DFT results

Calculations on an In atom (bonded to 4 O; 3.34 Å from the defect) at an O vacancy holding one H (charge +1; as H on metal; the missing O was bonded to 1 In, 1 Ga and 2 Zn; nearest metals Zn at 1.7 Å, Zn at 1.9 Å, Ga at 2.2 Å, In at 2.5 Å and Zn at 3.1 Å) in low-density non-crystalline InGaZnO4 (mass density 4.75 g/cm³) with HSE06 on r2SCAN geometries (remark: such values missed their lab check, which had only other elements; a learned potential made the glass) yield a QCC C_Q for In-115 of -430 MHz.